DFT results

Q: What does rev-vdW-DF2 give for a substitutional H impurity at a lattice site 4.1 Å beneath the (111) surface of Cu (H sits at the side of the vacancy, whose formation is included)?
A: The perpendicular height of hydrogen measured from the outermost atoms of the clean surface is -5.13 Å, the deviation of the hydrogen atom from the regular lattice position is 1.70 Å, the nearest H–Cu separation is 1.82 Å, the partial charge on H from Bader analysis is -0.21 e and the maximum host-atom displacement is 0.05 Å.

Task: estimate the r2SCAN + Boltzmann transport result for Si adatom on bcc Mo(100), one per surface cell (surface cell area 159 Å²) (remark: this method missed its lab check; the bare face reconstructs in this cell).
Answer: degree of diffuse electron scattering, 1 - p (0 when purely specular) 0.738, (ρ_film − ρ0)·t/2 for a thick film with two identical surfaces 9.44 μΩ cm nm, non-specular (diffuse) scattering cross section per defect 16.5 Å² and Δ(ρd) at 1 defect/nm², relative to the clean surface 2.12 μΩ cm nm

Task: estimate the PBEsol ΔSCF on r2SCAN geometries result for the V_S-Cl_S associate in 2H-WS2 (2H polytype, at the measured lattice, charge +1, atom: W with 4 S at 2.39 Å and 1 Cl at 2.43 Å, 2.4 Å from the defect) (remark: such values missed their lab check, which had only other elements; less sure, as charge may have moved towards the hole).
Answer: W 4f core-level binding energy shift from the defect-free crystal 0.57 eV

Task: estimate the HSE06-D3(BJ)//r2SCAN+rVV10 result for the reaction AsH3(g) → AsH2* + H* (dissociative adsorption; AsH2 goes to the Ga atom and H to the P atom) at the two atoms of one dimer (bare Ga and bare P) on clean GaP(001)-2×4 with mixed dimers (2.36 nm² cell) (remark: r2SCAN+rVV10 missed its lab check on barriers).
Answer: activation barrier relative to the adsorbed state 0.85 eV, ETS relative to separated reactants 0.19 eV and backward reaction barrier 1.44 eV